DFT results

lanthanum manganese silicide (LaMn2Si) (R3m, No. 160) | DFT-r2SCAN | elastic constant (C11): 147 GPa | elastic constant (C12): 28.9 GPa | elastic constant (C13): 32.2 GPa | elastic constant (C33): 123 GPa | elastic constant (C44): 49.1 GPa | elastic constant (C14): 11.7 GPa
Nd4Ge3S12 (R3c) | DFT-r2SCAN | elastic constant (C11): 72.3 GPa | elastic constant (C12): 53.8 GPa | elastic constant (C13): 37.8 GPa | elastic constant (C33): 101 GPa | elastic constant (C44): 21.8 GPa | elastic constant (C14): 6.6 GPa
FeNbO3F (P21/m) | r²SCAN+U | elastic constant (C11): 179 GPa | elastic constant (C12): 60.3 GPa | elastic constant (C13): 74.5 GPa | elastic constant (C22): 238 GPa | elastic constant (C23): 101 GPa | elastic constant (C33): 283 GPa
yttrium magnesium copper germanide (Y3Mg3CuGe2) (P-62m, No. 189) | DFT-r2SCAN | elastic constant (C11): 133 GPa | elastic constant (C12): 27.0 GPa | elastic constant (C13): 53.2 GPa | elastic constant (C33): 116 GPa | elastic constant (C44): 73.4 GPa
intermetallic TaNi3Pt4 (I4/mmm, No. 139) | DFT-r2SCAN | elastic constant (C11): 344 GPa | elastic constant (C12): 193 GPa | elastic constant (C13): 188 GPa | elastic constant (C33): 324 GPa | elastic constant (C44): 121 GPa | elastic constant (C66): 145 GPa
K2AgP (Cmcm) | r²SCAN+rVV10 | elastic constant (C44): 24.8 GPa | elastic constant (C55): 8.3 GPa | elastic constant (C66): 8.0 GPa
cesium chromium vanadium oxide (CsCrV2O7) (P2/c, No. 13) | r²SCAN+U | elastic constant (C11): 64.6 GPa | elastic constant (C12): 47.9 GPa | elastic constant (C13): 35.3 GPa | elastic constant (C22): 179 GPa | elastic constant (C23): 46.4 GPa | elastic constant (C33): 217 GPa
intermetallic Y2Au4Zn3In (P-4m2, No. 115) | DFT-r2SCAN (remark: elastically unstable) | elastic constant (C11): 81.3 GPa | elastic constant (C12): 118 GPa | elastic constant (C13): 98.0 GPa | elastic constant (C33): 142 GPa | elastic constant (C44): 32.7 GPa | elastic constant (C66): 35.0 GPa
In2SiSeS2 (P-1, No. 2) | r²SCAN+rVV10 | elastic constant (C11): 37.5 GPa | elastic constant (C12): 8.4 GPa | elastic constant (C13): 10.9 GPa | elastic constant (C22): 40.4 GPa | elastic constant (C23): 8.5 GPa | elastic constant (C33): 43.6 GPa
magnesium vanadium nitride (MgVN2) (P2/c, No. 13) | DFT-r2SCAN | elastic constant (C44): 127 GPa | elastic constant (C55): 165 GPa | elastic constant (C66): 142 GPa | elastic constant (C15): 18.4 GPa | elastic constant (C25): -1.2 GPa | elastic constant (C35): -14.1 GPa
Y5HfZn6 (Immm) | DFT-r2SCAN | elastic constant (C44): 55.5 GPa | elastic constant (C55): 24.5 GPa | elastic constant (C66): 50.4 GPa
Y2GeO5 (P2_1/c, No. 14) | DFT-r2SCAN | elastic constant (C46): -1.9 GPa
monoclinic NiP2 | DFT-r2SCAN | elastic constant (C46): -40.0 GPa
yttrium niobium nitride (YNb2N4) (Cmcm, No. 63) | DFT-r2SCAN | elastic constant (C11): 508 GPa | elastic constant (C12): 149 GPa | elastic constant (C13): 134 GPa | elastic constant (C22): 456 GPa | elastic constant (C23): 183 GPa | elastic constant (C33): 402 GPa
strontium calcium tin sulfide (SrCaSn2S4) (P2/m, No. 10) | r²SCAN+rVV10 | elastic constant (C46): 17.3 GPa
C12H14Cl4N2O2U (P-1, No. 2) | r²SCAN+rVV10 | elastic constant (C24): 0.4 GPa | elastic constant (C25): -2.1 GPa | elastic constant (C26): 3.1 GPa | elastic constant (C34): 2.4 GPa | elastic constant (C35): -6.0 GPa | elastic constant (C36): 1.4 GPa
praseodymium ruthenium bromide (Pr6RuBr10) (P-1, No. 2) | r²SCAN+rVV10 | elastic constant (C11): 43.3 GPa | elastic constant (C12): 11.4 GPa | elastic constant (C13): 8.1 GPa | elastic constant (C22): 42.6 GPa | elastic constant (C23): 11.2 GPa | elastic constant (C33): 31.0 GPa
SnSc6Ge2Se3 (C2/m, No. 12) | DFT-r2SCAN | elastic constant (C44): 64.5 GPa | elastic constant (C55): 39.4 GPa | elastic constant (C66): 36.8 GPa | elastic constant (C15): 9.4 GPa | elastic constant (C25): -5.1 GPa | elastic constant (C35): -10.6 GPa
gold silicide (Au5Si) (P1, No. 1) | DFT-r2SCAN | elastic constant (C44): 20.6 GPa | elastic constant (C55): 21.1 GPa | elastic constant (C66): 27.4 GPa | elastic constant (C14): 0.3 GPa | elastic constant (C15): 8.6 GPa | elastic constant (C16): 20.6 GPa
Na2Cd3(P2O7)2 (P-1) | DFT-r2SCAN | elastic constant (C44): 47.1 GPa | elastic constant (C55): 30.2 GPa | elastic constant (C66): 36.5 GPa | elastic constant (C14): 10.4 GPa | elastic constant (C15): -4.8 GPa | elastic constant (C16): 3.8 GPa
Y2BrCl2 (C2/m, No. 12) | r²SCAN+rVV10 | elastic constant (C11): 56.4 GPa | elastic constant (C12): 18.6 GPa | elastic constant (C13): 20.5 GPa | elastic constant (C22): 76.7 GPa | elastic constant (C23): 26.4 GPa | elastic constant (C33): 80.3 GPa
Sc2SiO7C (P-1, No. 2) | DFT-r2SCAN | elastic constant (C24): -3.0 GPa | elastic constant (C25): 9.8 GPa | elastic constant (C26): 15.8 GPa | elastic constant (C34): -23.3 GPa | elastic constant (C35): 9.0 GPa | elastic constant (C36): 1.8 GPa
indium tantalum oxide (InTaO3) (C2/m, No. 12) | DFT-r2SCAN | elastic constant (C46): 10.9 GPa
intermetallic Fe4Co (I4/m, No. 87) | DFT-r2SCAN | elastic constant (C16): 22.2 GPa